Calculations on Cu2HgSnS2Te2 (Fmm2, #42) with GGA-PBEsol yield a reflectance at 589 nm of 32.68 %, a refractive index at 589 nm of 3.147, an extinction coefficient at 589 nm of 1.226, a refractive index at 193 nm of 1.700 and an extinction coefficient at 193 nm of 1.906.

Calculations on Hf4InC3 (P63/mmc) with GGA-PBEsol yield a reflectance at 589 nm of 46.14 %, a refractive index at 589 nm of 3.247, a refractive index at 193 nm of 1.914 and an extinction coefficient at 193 nm of 1.845.

Calculations on zinc selenate (I4_1/a, #88) (uniaxial strain ∥ [100]: +1.5%) with HSE06+BSE yield a reflectance at 589 nm of 10.88 % and a refractive index at 589 nm of 1.984.

With LAK, we obtain for AlW4Mo5 (P4/mmm) a reflectance at 589 nm of 61.10 %, a refractive index at 589 nm of 3.619, an extinction coefficient at 589 nm of 3.984, a refractive index at 193 nm of 1.359 and an extinction coefficient at 193 nm of 3.374.

Calculations on VWZr2C4 (R-3m, #166) (in the VWTi2C4 lattice) with r²SCAN yield a reflectance at 589 nm of 47.52 %, a refractive index at 589 nm of 2.908, an extinction coefficient at 589 nm of 2.625, a refractive index at 193 nm of 2.260 and an extinction coefficient at 193 nm of 2.052.

Calculations on TiMoNiCo5 (Pmm2) with GGA-PBEsol (remark: doubtful) yield a reflectance at 589 nm of 65.13 %, a refractive index at 589 nm of 4.518, an extinction coefficient at 589 nm of 4.624, a refractive index at 193 nm of 0.813 and an extinction coefficient at 193 nm of 2.282.

Calculations on CdI2-type silicon disulfide with M05 yield a reflectance at 589 nm of 19.20 %, a refractive index at 589 nm of 2.560, an extinction coefficient at 589 nm of 0.000, a refractive index at 193 nm of 3.802 and an extinction coefficient at 193 nm of 1.161.

With GGA-PBEsol, we obtain for Rh5AgP (P4/mmm) (on the lattice of Pd5AgP) a reflectance at 589 nm of 65.56 %, a refractive index at 589 nm of 2.022, an extinction coefficient at 589 nm of 3.789, a refractive index at 193 nm of 1.145 and an extinction coefficient at 193 nm of 1.773.

With GGA-PBEsol, we obtain for Zn2In2As2SeS (Pm) (+3.38% shear strain between [100] and [010]) a reflectance at 589 nm of 33.86 %, a refractive index at 589 nm of 3.678, an extinction coefficient at 589 nm of 0.600, a refractive index at 193 nm of 1.588 and an extinction coefficient at 193 nm of 2.193.

With r²SCAN, we obtain for TaCu (Pm-3m) a reflectance at 589 nm of 51.66 %, a refractive index at 589 nm of 3.143, an extinction coefficient at 589 nm of 2.974, a refractive index at 193 nm of 1.635 and an extinction coefficient at 193 nm of 2.318.

With r²SCAN, we obtain for post-perovskite magnesium metasilicate a reflectance at 589 nm of 7.615 %, a refractive index at 589 nm of 1.762, an extinction coefficient at 589 nm of 0.000, a refractive index at 193 nm of 1.970 and an extinction coefficient at 193 nm of 0.053. Measurements on MgSiO3 (clinoenstatite) find a refractive index of 1.66 (at 589 nm, single value).

With MS-PBEl, we obtain for Zr2GePTe2 (P-4m2, #115) a reflectance at 589 nm of 44.09 %, a refractive index at 589 nm of 4.068, an extinction coefficient at 589 nm of 1.848, a refractive index at 193 nm of 1.517 and an extinction coefficient at 193 nm of 2.311.

With GGA-PBEsol, we obtain for In4S4SeTe (C2/m) a reflectance at 589 nm of 45.31 %, a refractive index at 589 nm of 2.891, an extinction coefficient at 589 nm of 2.450, a refractive index at 193 nm of 1.252 and an extinction coefficient at 193 nm of 1.979.

With GGA-PBEsol, we obtain for Au (Fm-3m) (remark: doubtful: two programs disagree under PBEsol) a reflectance at 589 nm of 65.79 %, a refractive index at 589 nm of 1.032, an extinction coefficient at 589 nm of 2.817 and a refractive index at 193 nm of 1.633. When it is measured, the refractive index is 0.194 (at 1000 nm, polarization of reflected light).

With r²SCAN, we obtain for PdNi2Si2 (I4/mmm, #139) (at p = 4 GPa) a reflectance at 589 nm of 58.38 %, a refractive index at 589 nm of 3.000, an extinction coefficient at 589 nm of 3.582, a refractive index at 193 nm of 1.721 and an extinction coefficient at 193 nm of 2.002.

With SOGGA, we obtain for Cu3SbTe4 (P-43m) a reflectance at 589 nm of 42.67 %, a refractive index at 589 nm of 2.915, an extinction coefficient at 589 nm of 2.238, a refractive index at 193 nm of 1.454 and an extinction coefficient at 193 nm of 1.875.

With r²SCAN, we obtain for Cr2Cu3Ge (P63/mmc) (remark: not the ground state) a reflectance at 589 nm of 57.98 %, a refractive index at 589 nm of 2.459, an extinction coefficient at 589 nm of 3.383, a refractive index at 193 nm of 1.431 and an extinction coefficient at 193 nm of 1.821.

Calculations on PbMgZn2Te4 (P3m1, #156) with GGA-PBEsol yield a reflectance at 589 nm of 30.66 %, a refractive index at 589 nm of 3.450, an extinction coefficient at 589 nm of 0.313, a refractive index at 193 nm of 1.246 and an extinction coefficient at 193 nm of 2.147.

Calculations on Ti4AlGa (Cmmm, #65) (in the V4AlGa lattice) with GGA-PBEsol yield a reflectance at 589 nm of 54.18 %, a refractive index at 589 nm of 3.624, an extinction coefficient at 589 nm of 3.202, a refractive index at 193 nm of 1.390 and an extinction coefficient at 193 nm of 1.807.

Calculations on V2Al (Cmcm, #63) with GGA-PBEsol (remark: doubtful: two programs disagree under PBEsol) yield a reflectance at 589 nm of 56.13 % and an extinction coefficient at 589 nm of 3.415.

With AM05, we obtain for ScHfAl4 (F-43m, #216) a reflectance at 589 nm of 64.61 %, a refractive index at 589 nm of 3.813, an extinction coefficient at 589 nm of 4.465, a refractive index at 193 nm of 0.825 and an extinction coefficient at 193 nm of 2.910.

With GGA-PBEsol, we obtain for ScTiRu6B (P4/nmm, #129) a reflectance at 589 nm of 60.19 %, an extinction coefficient at 589 nm of 3.897, a refractive index at 193 nm of 1.083 and an extinction coefficient at 193 nm of 2.235.

With SOGGA, we obtain for Zr4AgC2Bi (P-6m2, #187) a reflectance at 589 nm of 49.83 %, a refractive index at 589 nm of 2.719, an extinction coefficient at 589 nm of 2.801, a refractive index at 193 nm of 1.677 and an extinction coefficient at 193 nm of 2.398.

Calculations on HgO (F-43m) with GGA-PBEsol yield a reflectance at 589 nm of 23.71 % and an extinction coefficient at 193 nm of 0.457.